1. α-cristobalite SiO2(101) with 4.9 single silanols per nm², band of the Si-O stretch of O bonded to Hf and Si (mixed with the Hf-O stretch of O bonded to Hf and Si; one mode per cell) at the reacting site before the step O-HfCl3* + HCOOH → O-HfCl2(O2CH)* + HCl (earlier: HfCl4 binds at O-H and loses Cl as HCl), 1.6 nm² cell: PBEsol mean length of the bonds involved in the stretch 1.629 Å
2. an adlayer of CO on Ir(100), 1.19 nm² cell: RPBE//rev-vdW-DF2 mean adsorption energy per adsorbate at 13.4 per nm² (negative values mean binding) -1.31 eV
3. Al₈SbAs₇ (F4̄3m, cubic), Ni interstitial defect, alloy with ordered site occupancies: HSE06 (remark: a lower state may be missing; this method missed its lab check) highest thermodynamically stable charge state 1 e, lower end of the stable charge-state range 0.00 e
4. Ge(110), with one H on each top Ge atom, etch step (*Ge)(*GeH)2Ge• + CH2F2(g) → (*Ge)(*GeH)2GeF + CH2F(g) (the dangling bond taking F from CH2F2), 1.36 nm² cell: transition-state theory on HSE06-D3(BJ)//r2SCAN+rVV10 with a ωB97M-V cluster correction (remark: r2SCAN+rVV10 missed its lab check on barriers; semilocal DFT tends to lower or remove radicals' barriers) log10(r/s⁻¹) for barrier crossing per vacant site from the gas at 1 Torr and 25 °C -21.2, log10(r/s⁻¹) for barrier crossing per vacant site from the gas at 1 Torr and 250 °C -10.8, log10(r/s⁻¹) for barrier crossing per vacant site from the gas at 1 Torr and 600 °C -4.9, log10 k (k in s⁻¹, reaction from the adsorbed state, 25 °C) -13.1
5. cobalt (Co) (Fm3̄m, cubic), [100] tensile deformation with full transverse and shear relaxation: PBEsol (remark: this method missed its lab check; in PBEsol an instability sets in before the peak) ideal tensile strength (first maximum of the true stress) 41.0 GPa, ratio of theoretical strength to Young's modulus (σ_th/E) 0.204
6. gallium(III) arsenide (GaAs) (F4̄3m, cubic), periodically ordered alloy containing 1 Te_As per 8 As lattice sites, neutral Ga₈As₇Te supercell, space group F4̄3m, uniaxial tension along [111], all other stress components relaxed: r2SCAN (remark: not checked against measurements; earlier instabilities weren't tested) ideal tensile strength (first maximum of the true stress) 10.2 GPa, critical engineering strain ε_c at peak tensile stress 15 %, solute-induced relative change in the host's ideal strength in tension -22.6 %
7. initially clean Mo(100) surface with F at a coverage of 7.6 × 10¹⁴ cm⁻², recoil ejection of MoF from the surface, collective kick of the MoF unit (shared ligands in) along the surface normal, outward, 9 Mo–Mo, 1 Mo–F and 1 F–Mo bonds to the surface, Mo at −1.52 Å relative to the highest atom, 0.79 nm² cell, 0 K, one 8.575 eV trajectory: r2SCAN molecular dynamics E_k of MoF normal to the surface (t = 15.12 fs) 6.57 eV, E_k of MoF normal to the surface (t = 32.21 fs) 4.32 eV, E_k of MoF normal to the surface (t = 51.55 fs) 3.26 eV, E_k of MoF normal to the surface (t = 74.42 fs) 2.46 eV, E_k of MoF normal to the surface (t = 100.57 fs) 1.85 eV, E_k of MoF normal to the surface (t = 129.99 fs) 1.42 eV
8. amorphous oxide of In and Ga in the atomic ratio 1:2, O atom (bonded to 3 Ga; 2.58 Å from the defect) at an O vacancy (charge +2; the missing O was bonded to 1 In and 2 Ga; nearest metals In at 2.1 Å, Ga at 2.2 Å, Ga at 2.4 Å, Ga at 3.0 Å and Ga at 3.7 Å): HSE06 on r2SCAN geometries (remark: such values missed their lab check; a learned potential made the glass; includes a lasting rearrangement of the glass) ¹⁷O quadrupolar coupling constant C_Q 6.10 MHz
9. a single Sn adatom at a close-packed step of Ag(100): RPBE (remark: the same calculation in r2SCAN+rVV10 missed its lab check on metal adatoms) E_ads(step foot) relative to the gas-phase atom (negative = exothermic) -2.871 eV
10. boron arsenide (BAs) (F4̄3m, cubic), As_B at the (111) CTB, twinned by rotation, not reflection, net charge 0: r2SCAN (VASP) relaxation volume at a bulk-like site far from the fault plane 18.2 Å3
11. (N₂)_i in a-GaZnO (Ga:Zn = 5:1), relative to N₂ gas with E_F at the conduction band minimum, for a void-adjacent site whose q = 0 configuration is molecular N₂ with neither N metal-bound: DD-PBE0 (remark: a learned potential made the glass; not checked against measurements; without dispersion; one site in one model) E^f (q = 0) 1.55 eV
12. a-InGaZnO (In:Ga:Zn = 1:3:2), H atom (neighbours Ga at 1.61 Å (which has 3 O), Zn at 1.84 Å (4 O); nearest O at 2.51 and 2.65 Å) at an O vacancy holding one H (charge +1; as H on metal; the missing O was bonded to 2 Ga and 2 Zn; nearest metals Zn at 1.7 Å, Ga at 1.9 Å, Ga at 2.3 Å, Zn at 2.4 Å and Ga at 3.4 Å): r2SCAN (remark: such values missed their lab check, which had only other elements; a learned potential made the glass) NQCC C_Q for ²H 0.072 MHz, electric-field-gradient (EFG) asymmetry η 0.30
13. gallium(III) phosphide (GaP), Mg-on-Ga substitution, ground-state structure at each charge state q: r2SCAN (remark: not checked against measurements) relaxation volume for q = -1, E_F at the VBM 7.0 Å3, V_rel (q = -1, E_F = CBM) 10.0 Å3, dE_f/dε_∥ ((001) biaxial strain, tension positive, charge state -1, E_F = E_VBM) -44 meV/%, first derivative of the defect formation energy with respect to tensile strain, [110] uniaxial stress, q = -1, Fermi level pinned at the top of the valence band -22 meV/%
14. M-phase (P21/c) Hf₀.₅Zr₀.₅O₂ (111) film with 6 layers of metal ions and vacuum on both sides, Hf and Zr in alternate planes, bare, doped with 1 Si for Hf per 49 Å² cell, dopants in the middle layers: one-shot HSE06 on r2SCAN+rVV10 orbitals and geometries (remark: not checked against measurements; the k-mesh can miss a band edge) IE (higher-E_vac face) 7.90 eV, IP (surface with the lower vacuum level) 7.46 eV, E_vac − E_CBM at the surface with the higher vacuum level 2.76 eV, E_EA on the low-vacuum-level side of the slab 2.31 eV, calculated energy gap (counting any surface states) 5.1 eV
15. Si dangling bond back-bonded to two Si and one O near the Al₂O₃/Si(001) interface, 0.6 Å into the Si from interface 1, the upper (001) face of Si against Al2O3, total charge 0, reaction: Si• + HCl → Si-Cl + H: r2SCAN (remark: one path at one site in one model; not checked against measurements) reaction energy for infinitely separated reactants and products 1.00 eV
16. H-decorated V_O near the interface between Al₂O₃ and GaN(0001), 4.8 Å deep in a-Al₂O₃ on Ga-face GaN (0001), interface 1: r2SCAN (remark: one site in one model; not checked against measurements) energy gained by binding H, relative to interstitial H 5.1 Å into a-Al₂O₃, for E_F at the GaN conduction-band edge 0.44 eV